Computed values

The etch step *RuOCl2 + *Cl → RuOCl3(g) (the Ru is an adatom, and takes Cl from the terrace) on Ru(10-10) bearing 1.1 terrace Cl per nm² (0.92 nm² cell) was studied in r²SCAN+rVV10 (remark: r2SCAN+rVV10's magnetism here may be an artefact), where its q_TS(Cl) of the reacting atom (Bader) equals -0.49 e.